CoFeReO$_6$ in P4$_2$nm; r2SCAN+U; mean atomic volume 11 Å^3/atom
TaFe$_3$ in P$\bar{4}$m2; r2SCAN; mean atomic volume 13 Å^3/atom
TlAu$_3$Se$_2$ in P$\bar{3}$m1; vdW-DF-cx; mean atomic volume 26 Å^3/atom
Li2TaSbO6 in R3; r2SCAN; mean atomic volume 10 Å^3/atom